Simulation summary

- SiC [P63mc], N on Si's site at the threading edge (a-type) dislocation, 4H polytype, Burgers vector 1/3⟨11-20⟩, line along [0001], glide plane (1-100), lowest core structure found, one defect per 10.1 Å of line: HSE06 on r²SCAN geometries (remark: the same calculation in r2SCAN missed its lab check in Si; may not be converged with the cell's size; a better reconstructed core would probably bind less) binding energy to the dislocation (positive if they attract, Fermi level 0.97 eV above the valence band) 5.71 eV, binding energy to the dislocation (positive if they attract, Fermi level 1.89 eV above the valence band) 5.67 eV